Simulation summary

Within r2SCAN+rVV10, the short-circuited VN(111)/wz-GaN(0001)/VN(111) heterostructure with each electrode terminated by its N plane (single-domain slab with 8 cation planes, VN in the NaCl structure strained to fit it, atomically abrupt interfaces) (remark: not checked against measurements) is found to have a mean out-of-plane polar cation-anion offset in the bulk of 0.64 Å.